We ran transition-state theory on r²SCAN+rVV10 on the reaction N-Ti(NH2)2(NMe2)* + NH3 → N-Ti(NH2)3* + HNMe2 (co-reactant's ligand exchange; following N-H* + Ti(NMe2)4 → N-Ti(NMe2)3* + HNMe2 and then N-Ti(NMe2)3* + NH3 → N-Ti(NH2)(NMe2)2* + HNMe2 and then N-Ti(NH2)(NMe2)2* + NH3 → N-Ti(NH2)2(NMe2)* + HNMe2; the grafted Ti is bonded to one NH of the surface) on β-Si₃N₄(0001) functionalized with 6.0 NH₂ and 6.0 NH per square nanometer (simulation box cross-sectional area: 1.50 nm2) (remark: this method missed its lab check on barriers) and found that its log10(k_f/s⁻¹) at 300 °C starting from the adsorbed pre-reaction complex is 5.6 and its log10(k_f/s⁻¹) at 400 °C starting from the adsorbed pre-reaction complex is 6.7.